reaction RhOI₂(g) → RhOI(g) + I(g)
functional: PBE0-D3(BJ)//ωB97X-D3(BJ)
remark: not checked against measurements
BDE(0 K): 2.01 eV

gas-phase dissociation c-C2H4O → C2H3O (SMILES [CH]1CO1) + H, parent molecule: ethylene oxide
functional: B2GP-PLYP-D3(BJ)//ωB97X-D3(BJ)
remark: not checked against measurements
BDE(0 K): 4.33 eV

gas-phase dissociation AlMe(OSiH3) → AlMe + SiH3O
functional: B2GP-PLYP-D3(BJ)//ωB97X-D3(BJ)
remark: not checked against measurements
BDE(0 K): 4.37 eV

the gas-phase dissociation WH2F4 → WH2F3 + F
functional: PBE0-D3(BJ)//ωB97X-D3(BJ)
remark: not checked against measurements
BDE(0 K): 4.78 eV

reaction SiClBr₂I(g) → SiClBrI(g) + Br(g)
functional: ωB97M-V//ωB97X-D3(BJ)
remark: not checked against measurements
BDE(0 K): 3.74 eV

removal of NH₃ from gaseous InH₃(NH₃) to leave InH₃
functional: ωB97M-V//ωB97X-D3(BJ)
remark: not checked against measurements
BDE(0 K): 0.71 eV

gas-phase dissociation ReO3(OMe) → ReO2(OMe) + O
functional: PBE0-D3(BJ)//ωB97X-D3(BJ)
remark: not checked against measurements
BDE(0 K): 5.87 eV

gas-phase dissociation WF5(NEt2) → WF5 + NEt2
functional: B2GP-PLYP-D3(BJ)//ωB97X-D3(BJ)
remark: not checked against measurements
BDE(0 K): 3.40 eV